Calculated properties

DFT-PBEsol predicts that In4GeSb2Te (I-42m, tetragonal) has a shear modulus of 20 GPa and a Young's modulus of 51 GPa.